When Pd₇AuIn₄ intermetallic (Cm) (distant pair) is calculated with r²SCAN (remark: doubtful: the reference from which the result counts may be unsound), the interaction energy of the pair (negative for attraction) is 0.098 eV. When Na₁₀Pd₅S₉O (Cm) (pair in the close arrangement) is calculated with vdW-DF-cx (remark: doubtful: it includes the strain energy of another functional's geometry), the interaction energy of the pair (negative for attraction) is -0.335 eV.